potassium tetrabromopalladate (space group P4/mmm, no. 123), Cu on the Pd site, 25% Cu doping
functional: HSE06
net μ_spin per cell: 1 μ_B
largest single-site spin moment (m_max): 0.518 μ_B

TiTaCN (space group R3m, no. 160), B on the C site, 1 in every 7 substituted
functional: SevenNet-0 (machine-learned potential)
substitution energy: 0.13 eV

AlBN2 (space group P3m1), (11-20) surface, 4.3 Å film
functional: GGA-PBEsol
specific surface energy: 1.64 J m⁻²

Bi₃Sb₃Se₃Te₂S₄, 2D sheet
functional: GGA-PBE
EA: 4.77 eV

ordered Ge₀.₉Si₀.₁ (space group R3m, no. 160), neutral Cu interstitial defect, Si-rich environment, 40 atoms per supercell
functional: GGA-PBEsol
E_form: 1.40 eV

sodium lanthanum double tungstate (space group C2, no. 5), neutral vacant W site (site 1 of 2), relative to the pure elements, supercell of 24 atoms
functional: r²SCAN
remark: doubtful
E_form: 12.36 eV

Li2AgAl (space group F-43m)
functional: GGA-PBE
remark: doubtful: it includes the strain energy of another functional's geometry
formation energy: -0.25 eV per atom

HfOs₂ Laves phase(101̄0) slab, 9.0 Å thick layer
functional: GGA-PBE
work function φ: 4.15 eV

TaAl (space group R3̄m, no. 166)
functional: r²SCAN
average DOS within approximately ±0.2 eV of the Fermi level: 0.571 states/eV per atom
average Fermi velocity: 4.991 10⁵ m/s

Se₃S (space group Im3̄m, no. 229)
functional: PET-OMat-S (machine-learned potential)
Hill-averaged shear modulus GH: 7.59 GPa
E_VRH: 21.91 GPa
Poisson's ratio from the Hill-averaged bulk and shear moduli: 0.444

corundum-type gallia(0001) slab, 9.1 Å thick layer
functional: r²SCAN
EA: 3.97 eV
expt.: Ga2O3 (β): electron affinity 4 eV (bulk)

Ge6Si (space group P-1), Bi substituting for Ge (site 1 of 6), 1 in 24
functional: GGA-PBEsol
remark: doubtful: it includes the strain energy of another functional's geometry
substitution energy: 1.13 eV

Ge₂Sn(112̄0) slab (space group P3̄m1, no. 164), H-terminated 4.3 Å slab
functional: r²SCAN
EA: 3.35 eV

MgCdZnTe3 (space group P63mc), (10-10) surface, 3.9 Å film
functional: GGA-PBEsol
valence band maximum below the vacuum level: 5.40 eV

ScTi₃N₄ (space group Pm3̄m, no. 221), neutral N self-interstitial, 32-atom supercell
functional: GGA-PBE
average DOS within approximately ±0.4 eV of the Fermi level: 0.353 states/eV per atom

Sn₂SO₃ (space group R3̄m, no. 166)
functional: r²SCAN
formation energy: -1.36 eV per atom

Ga2AlAs3 (space group Cm), Bi substituting for As (next to 1 Al and 3 Ga), under -1% of biaxial strain in the (001) plane, 1 in 15
functional: GGA-PBE
remark: doubtful: it includes the strain energy of another functional's geometry
substitution energy: 1.46 eV

MgAgAs-type TiPtGe, neutral Pt antisite on the Ti site, 24-atom supercell
functional: HSE06
calculated largest spacing between adjacent energy levels near the Fermi level: 0.567 eV
calculated gap between the highest occupied and lowest unoccupied levels: 0.175 eV

TiWO₅(100) slab (space group Pmn2₁, no. 31), 9.5 Å thick layer
functional: HSEsol
calculated Eg: 2.39 eV

GaAlAsSb (space group P3m1), (11-20) surface, 8.4 Å film
functional: rSCAN
remark: doubtful: it includes the strain energy of another functional's geometry
specific surface energy: 0.50 J m⁻²

ordered WS₁.₇₅Se₀.₂₅ (space group P3m1, no. 156), I on the S site (site 1 of 7), 1 in every 28 substituted
functional: PBE+D3(BJ)
substitution energy: 2.37 eV

MgO (space group Fm-3m), (110) surface, 8.9 Å film
functional: r²SCAN
EA: 2.23 eV
expt.: MgO (Fm-3m): electron affinity 1 eV

D0c Pt₃Al
functional: GGA-PBEsol
lattice parameter a: 5.455 Å
c-axis length: 7.822 Å

ZrPtSi₂(100) slab (space group Pmn2₁, no. 31), 12.3 Å thick layer
functional: PET-OMat-S (machine-learned potential)
specific surface energy: 1.17 J m⁻²

In6TeSe3S2, P substituting for S in a sheet, 1 in 6
functional: PBE+D4
remark: doubtful
EA: 5.58 eV

ordered Mg₀.₅Cd₀.₅S (space group R3̄m, no. 166), Ga on the Cd site, 1 in every 7 substituted
functional: GGA-PBEsol
substitution energy: 0.59 eV

TiMoSi₂(100) slab (space group Imm2, no. 44), 4.6 Å thick layer
functional: GGA-PBEsol
specific surface energy: 2.29 J m⁻²

Li2ZrWO6 (space group R3)
functional: HSE06@PBE
calculated largest spacing between adjacent energy levels near the Fermi level: 5.110 eV
calculated gap between the highest occupied and lowest unoccupied levels: 5.110 eV

KSnO₃ (space group P4mm, no. 99), Pb on the Sn site, 25% Pb doping
functional: r²SCAN
lattice parameter a: 3.805 Å
c-axis length: 5.847 Å
average distance from the impurity site to the 5 nearest atoms: 2.120 Å
per-atom volume change ΔV/V0: 2.435 %

RuNiGe₂ (space group Pmn2₁, no. 31), Ir on the Ru site, 1 in every 8 substituted
functional: GGA-PBEsol
substitution energy: 0.06 eV

ordered Hf₀.₇₅Zr₀.₂₅N (space group I4/mmm, no. 139)
functional: GGA-PBE
lattice parameter a: 4.557 Å
c-axis length: 9.107 Å

ordered Ge₀.₅Si₂.₅N₄ (space group Pm, no. 6), neutral N self-interstitial, 28-atom supercell
functional: GGA-PBE
maximum displacement of a host atom from its unrelaxed position: 0.843 Å